Simulation summary

The (11-20) surface of HgZnS2 [R3m] (5.9 Å film) was studied in AM05, where its VBM depth below vacuum equals 5.60 eV. A freestanding sheet of BiSbTe₃ [R3m] (1 monolayer) was studied in r2SCAN+D4 (remark: doubtful), where its VBM depth below vacuum equals 5.28 eV. Within PBEsol, the (101̄0) face of Pb₂SSe [R3̄m] (film thickness 6.1 Å) is found to have a VBM depth below vacuum of 4.34 eV. The (100) surface of HfZrO4 [Cmmm] (6.8 Å film) was studied in PBEsol, where its VBM depth below vacuum equals 7.40 eV.